At the DFT-r2SCAN level, SnFeLa3 (P4mm) shows a cell volume per atom of 28.9 Å3/atom.
According to r²SCAN+U, Ag2MnF6 (P-3) has a C11 of 54.5 GPa, a C12 of 29.8 GPa, a C13 of 15.6 GPa, a C33 of 29.7 GPa, a C44 of 10.3 GPa and a C14 of -0.7 GPa.
At the r²SCAN+rVV10 level, Re2CuAgO8 (C2/m) shows an O 2p electron count per atom (filled states) of 4.7 and a centre of gravity of the occupied O 2p states with respect to the top of the valence band of -5.35 eV.
At the DFT-r2SCAN level, LaMgCu10 (Pmmm) shows a magnitude of the Mg quadrupole coupling constant of 7.92 MHz and a highest pure quadrupole resonance frequency of magnesium of 2.37 MHz.
According to DFT-r2SCAN, IrLa4Ge (C2/c) has a cell volume per atom of 30.0 Å3/atom.
At the DFT-r2SCAN level, Ga2Ta3TiC2 (P3m1) shows a heat of formation of -0.67 eV atom⁻¹.
According to DFT-r2SCAN, Al3Cu2NiZr3 (P-62m) has a shear elastic modulus of 78.1 GPa, a Young's modulus of 197 GPa, a Poisson coefficient of 0.26, a ρ_calc of 6.13 g/cm³, a hydrostatic bulk modulus of 137 GPa and a universal anisotropy index A^U of 0.66.
According to DFT-r2SCAN, Ga4AuPt2 (C2/m) has a Drude plasma frequency of 6.55 eV, an RMS Fermi velocity of 9.20 ×10⁵ m/s, a ρ_0λ product of 11.2 ×10⁻¹⁶ Ω m², a minimum plasma frequency of 4.71 eV, an ω_p,max of 7.33 eV and a ρλ product along the best axis of 9.27 ×10⁻¹⁶ Ω m².
According to r²SCAN+rVV10, La4GeBiS2 (P2/m) has a 400–700 nm absorption cross section per volume of a sphere in water in the small-particle limit of 13 μm²/μm³ and a 700–1350 nm absorption cross section per volume of a sphere in water in the small-particle limit of 7.3 μm²/μm³.
According to DFT-HSE06, CdPu4O12 (C2/m) has a computed band gap of 0.00 eV.
At the DFT-r2SCAN level, GaCuBa2S4 (P21/m) shows an electron band mass of 0.44 m0.
According to r²SCAN+rVV10, C15H16N4O (P-1) has a ΔE_hull of 197 meV per atom, a cohesive energy of 4.94 eV atom⁻¹ and a ρ_calc of 1.39 g/cm³.
At the DFT-r2SCAN level, BiZrHf (I4mm) shows an unscreened Drude plasma energy of 2.80 eV, a smallest eigenvalue of the unscreened plasma frequency tensor of 2.64 eV, a lowest plasmon frequency of 7.16 eV, a solar absorptance of an opaque sample of 46 %, a visible light transmittance of a 10 nm film of 17 % and a hyperbolic spectral bandwidth Δ(ħω) of 0.00 eV.
At the DFT-r2SCAN level, LaBa2TlO5 (Cmc21) shows a splitting of the top two valence bands of 0.00 eV.
According to DFT-r2SCAN, CrMoSc2 (P4mm) has a heat of formation of 0.18 eV atom⁻¹.
According to DFT-r2SCAN, ascharite (Mg2B2O6H2) has a K/μ of 1.74, a longitudinal speed of sound of 8.34 km/s, a transverse sound velocity of 4.76 km/s, an average speed of sound of 5.29 km/s, a Debye characteristic temperature of 773 K and a theoretical minimum κ_L of 2.4 W/(m K).